Calculated properties

HSE gives Mg2PI [#164] a ΔH_f of -0.92 eV atom⁻¹. HSE predicts that BaSr3In2O6Cl2 [Pm] has a computed electronic band gap of 3.08 eV. r²SCAN predicts that Y5Cu4Zr10N20 [#12] has a ΔH_f of -1.51 eV atom⁻¹. r²SCAN predicts that ZrTl2 [P4/mmm] has a ρ of 9.49 g cm⁻³, an energy relative to competing phases of 111 meV atom⁻¹, a crystal binding energy relative to isolated atoms of 3.28 eV atom⁻¹ and an electronic DOS g(E_F) of 0.51 per eV per atom. r²SCAN predicts that NaPdF3 [#62] has a V/N of 14.6 Å³ per atom. r²SCAN gives ScGa3Al2 [#164] a bulk modulus B_0 of 81 GPa. r2SCAN+D4 gives LaC9 [#166] (no spin) a V/N of 10.4 Å³ per atom. r²SCAN predicts that Si9N11 [#175] has a magnetization M of 0.00 μB/atom. r²SCAN gives Li3PO4 [P-43m] a bulk modulus B_0 of 81 GPa. r²SCAN predicts that Re24CuB32 [#164] (no spin) has a ΔH_f of -0.27 eV atom⁻¹. r²SCAN gives Ba2OsO6 [#164] a V/N of 14.3 Å³ per atom. r²SCAN gives Sc5Zr3N8 [#166] a magnetization M of 0.00 μB/atom.